Computed values

* cubic perovskite BTO, +2.25% shear deformation between [001] and [110]: PW91 energy relative to the unstrained cell 2.501 meV/atom, shear stress 2.747 GPa